Computed values

formula; space group; functional; electron effective mass [m_e]
BiSb3Te6; Cm; HSE06 + SOC; 0.12
Rb2BiMoO4(PO4); Ibca; DFT-r2SCAN; 4.00
CsGaCr2O8; C2/m; DFT-r2SCAN; 4.50
Ba2Ni(BO3)2; C2/m; r2SCAN+U; 4.40
C9H15GdO12; Cc; r2SCAN+rVV10; 3.70
CaZn2Sb2; P-3m1; r2SCAN+rVV10; 0.14
KAuF4; I4/mcm; DFT-r2SCAN; 4.70
ordered Ba0.5Ca0.5TiO3; Amm2; DFT-r2SCAN; 0.85
Rb4Pb9; P21/m; DFT-r2SCAN; 0.91
C8H7ClO2S; P21/c; r2SCAN+rVV10; 2.10
RbYP2O7; P21/c; DFT-r2SCAN; 0.55
Pb2EuSbO6; R-3; DFT-r2SCAN; 6.60
Ra2NCl; R-3m; r2SCAN+rVV10; 0.54
Rb2LiTiBr6; C2/m; r2SCAN+U+rVV10; 4.10
C14H7Cl2FN2O3; P-1; r2SCAN+rVV10; 5.50
Gd5O4(TeO3)2Br3; C2/m; DFT-r2SCAN; 1.40